DFT results

r²SCAN+rVV10 gives a single Cu adatom on Mo(110) with Ga in a quarter of its top layer (remark: the added element's arrangement is assumed) an energy change on exchange with a surface atom of 0.170 eV. r²SCAN+rVV10 gives an isolated Mo adatom on one Au layer pseudomorphic with W(110) (remark: the added element's arrangement is assumed) an energy change on exchange with a surface atom of -2.605 eV. PBEsol predicts that Mo/Ru(2 ML)/Cu(111) (single adatom, pseudomorphic film) (remark: the adatom is partly embedded, or the surface buckles under it; probably depends on the cell's size; the added element's arrangement is assumed) has an energy change on exchange with a surface atom of -0.046 eV. r²SCAN+rVV10 predicts that a single Ru adatom on one layer of pseudomorphic Cu on Ru(0001) (remark: the adatom is metastable, as it's lower once it enters or rearranges the surface; it's partly embedded in the top layer; the added element's arrangement is assumed) has an energy change on exchange with a surface atom of -1.152 eV. r²SCAN+rVV10 predicts that a single Ru adatom on Ta(110) with Al in a quarter of its top layer (remark: the added element's arrangement is assumed) has an energy change on exchange with a surface atom of -0.684 eV. r²SCAN+rVV10 predicts that Pt_1 on Rh(100) (remark: the program warned about an electronic state) has an energy change on exchange with a surface atom of 0.057 eV.